Q: What does rev-vdW-DF2 give for an ordered monolayer of the carboxylic acid C13H26O2 (R-COOH → RCOO* + ½ H2, R = dodecyl) on bare Ir(111) (remark: not checked against measurements; a thicker slab probably binds a little more strongly; a small difference, which magnifies errors)?
A: The differential reaction energy per molecule from 3.93 to 4.49 molecules/nm² (negative = favorable) is -2.1 eV and the differential reaction energy per molecule from 4.49 to 5.24 molecules/nm² (negative = favorable) is -0.9 eV.

Q: What does r²SCAN+rVV10 on rev-vdW-DF2 geometries give for an ordered monolayer of the amine C6H7N (R-NH2 → RNH2*, R = phenyl) on clean Ni(111) single-crystal surface (remark: not checked against measurements; a small difference, which magnifies errors)?
A: The differential reaction energy per molecule from 3.21 to 3.85 molecules/nm² (negative = favorable) is -1.0 eV and the differential reaction energy per molecule from 3.85 to 4.81 molecules/nm² (negative = favorable) is 0.2 eV.